Task: estimate the HSE06 result for the Li(Pd) defect (10-fold site) in HfPdGa (P-62c, #190) (1 in 12).
Answer: average DOS within approximately ±0.4 eV of the Fermi level 0.264 states/eV per atom

Q: What does PBEsol give for the neutral Va(N) defect (site 2 of 6) in Cr3HfTi2N6 (P3m1, #156) (48-atom cell)?
A: The average DOS within approximately ±0.4 eV of the Fermi level is 0.505 states/eV per atom, the spin polarization P close to the Fermi level is 17.06 %, the net magnetic moment of the simulation cell (spin only) is 23.99 μB and the highest spin moment of any atom is 2.132 μB.

Q: What does HSE06 give for the neutral Zr(W) defect in ZrWO4 (I4_1/amd, #141) (24-atom cell)?
A: The average DOS within approximately ±0.4 eV of the Fermi level is 0.232 states/eV per atom.

Q: What does PBEsol give for a neutral He interstitial in HfCoNi4 (F-43m) (24-atom cell)?
A: The average DOS within approximately ±0.4 eV of the Fermi level is 1.149 states/eV per atom, the spin polarization P close to the Fermi level is -43.34 %, the net magnetic moment of the simulation cell (spin only) is 7.827 μB and the highest spin moment of any atom is 1.521 μB.

Task: estimate the HSE06 result for the Cd(In) defect in ScZr9In2 (P4/mmm, #123) (1 in 8).
Answer: average DOS within approximately ±0.4 eV of the Fermi level 0.836 states/eV per atom

Task: estimate the r²SCAN result for the Zn(Ni) defect (site 3 of 4) in Fe2Pt5Ni7 (P4/mmm, #123) (14.3% Zn).
Answer: average DOS within approximately ±0.4 eV of the Fermi level 0.790 states/eV per atom, spin polarization P close to the Fermi level -58.30 %, net magnetic moment of the simulation cell (spin only) 12.43 μB and highest spin moment of any atom 3.162 μB

Task: estimate the PBEsol result for Ti2CAs (P6_3/mmc, #194).
Answer: average DOS within approximately ±0.4 eV of the Fermi level 0.535 states/eV per atom, G_Hill 86.78 GPa, isotropic Young's modulus in the Voigt–Reuss–Hill (VRH) scheme 224.6 GPa, elastic stiffness c11 246.6 GPa, elastic stiffness c12 150.9 GPa and elastic stiffness c13 133.5 GPa

Task: estimate the TPSS result for Cr8BC3 (P422).
Answer: average DOS within approximately ±0.4 eV of the Fermi level 0.866 states/eV per atom

Task: estimate the mBEEF result for Ti2Ta3Ge3 (P6_3/mcm, #193) (remark: doubtful: a reported test of magnetic order or of stability may not show what is said of it).
Answer: average DOS within approximately ±0.4 eV of the Fermi level 0.753 states/eV per atom

Q: What does r²SCAN+rVV10 give for Pd4NiAlP (P4/mmm, #123)?
A: The average DOS within approximately ±0.4 eV of the Fermi level is 0.237 states/eV per atom.

Task: estimate the HISS result for the Be(Si) defect in Ta2Si (I4/mcm, #140) (12.5% Be).
Answer: average DOS within approximately ±0.4 eV of the Fermi level 0.383 states/eV per atom

Q: What does PBEsol give for the Lu(Ta) defect in anti-CdI2-type Ta2C (1 in 18)?
A: The average DOS within approximately ±0.4 eV of the Fermi level is 0.424 states/eV per atom.

Q: What does r²SCAN give for the neutral H(i) defect in ZrIn3 (I4/mmm, #139) (36-atom cell)?
A: The average DOS within approximately ±0.4 eV of the Fermi level is 0.321 states/eV per atom.

Q: What does PBEsol give for the neutral Be(Ta) defect in Be17Ta2 (R-3m, #166) (38-atom cell)?
A: The average DOS within approximately ±0.4 eV of the Fermi level is 0.155 states/eV per atom.

Task: estimate the r²SCAN+rVV10 result for Pd3Ag2Al (C2/m, #12).
Answer: average DOS within approximately ±0.4 eV of the Fermi level 0.251 states/eV per atom

Task: estimate the r²SCAN+D3(BJ) result for the Br(Te) defect (next to 3 Ta) in HfTaS2Te2 (P3m1, #156) (25% Br).
Answer: average DOS within approximately ±0.4 eV of the Fermi level 0.436 states/eV per atom

Task: estimate the N12 result for the Cu(Pd) defect in Nb6VPd (I4/mmm, #139) (1 in 4).
Answer: average DOS within approximately ±0.4 eV of the Fermi level 1.103 states/eV per atom

Q: What does LDA give for 1T-VSe2?
A: The average DOS within approximately ±0.4 eV of the Fermi level is 0.720 states/eV per atom, the spin polarization P close to the Fermi level is 20.05 % and the highest spin moment of any atom is 0.855 μB.

Q: What does r²SCAN+SOC give for the Nb(Sc) defect (7-fold site) in Sc4Ir3 (R-3m, #166) (1 in 16)?
A: The average DOS within approximately ±0.4 eV of the Fermi level is 0.479 states/eV per atom.

Q: What does r²SCAN+D3(BJ)-ATM give for the Sc(W) defect in WTi2O6 (C222, #21) (1 in 4)?
A: The average DOS within approximately ±0.4 eV of the Fermi level is 0.182 states/eV per atom, the spin polarization P close to the Fermi level is 47.56 %, the net magnetic moment of the simulation cell (spin only) is 5 μB and the highest spin moment of any atom is 0.540 μB.

Q: What does HISS give for NiPdIr4Si4 (C2/m, #12)?
A: The average DOS within approximately ±0.4 eV of the Fermi level is 0.277 states/eV per atom.

Q: What does AM05 give for the neutral Va(F) defect (site 2 of 3) in PdGaF6 (P-1, #2) (32-atom cell)?
A: The average DOS within approximately ±0.4 eV of the Fermi level is 0.443 states/eV per atom.

Q: What does BEEF-vdW give for Cu11Al (P-62m)?
A: The average DOS within approximately ±0.4 eV of the Fermi level is 0.298 states/eV per atom.

Q: What does HSEsol give for Ti4V2C3N3 (P3m1, #156)?
A: The average DOS within approximately ±0.4 eV of the Fermi level is 0.341 states/eV per atom.

Task: estimate the mBEEF result for Ag substituting for Si in Pt2Si (I4/mmm) (1 in 8).
Answer: average DOS within approximately ±0.4 eV of the Fermi level 0.255 states/eV per atom

Task: estimate the SOGGA11 result for the Ge(C) defect (site 7 of 7) in TaSi6C7 (R3m, #160) (14.3% Ge).
Answer: average DOS within approximately ±0.4 eV of the Fermi level 0.234 states/eV per atom

Task: estimate the HSE06 result for Mo5B3 (Fmmm).
Answer: average DOS within approximately ±0.4 eV of the Fermi level 0.413 states/eV per atom

Q: What does WC give for K substituting for La (next to 8 Ge and 4 Pt) in La2PtGe3 (Pmm2) (1 in 8)?
A: The average DOS within approximately ±0.4 eV of the Fermi level is 0.459 states/eV per atom.

Q: What does PBEsol give for the neutral Ni(Mo) defect in MoNiB2 (Pnma, #62) (32-atom cell)?
A: The average DOS within approximately ±0.4 eV of the Fermi level is 0.368 states/eV per atom.

Q: What does HSE06 give for the Ni(Co) defect in CoPtGeSi (Pmc2_1, #26) (1 in 8)?
A: The average DOS within approximately ±0.4 eV of the Fermi level is 0.147 states/eV per atom.

Task: estimate the LDA (VWN) result for U2ReAl3 (P6_3/mmc, #194).
Answer: average DOS within approximately ±0.4 eV of the Fermi level 1.727 states/eV per atom, spin polarization P close to the Fermi level 32.23 % and highest spin moment of any atom 1.471 μB

Task: estimate the r²SCAN result for B2 NiMn.
Answer: average DOS within approximately ±0.4 eV of the Fermi level 0.491 states/eV per atom, spin polarization P close to the Fermi level -36.20 % and highest spin moment of any atom 3.879 μB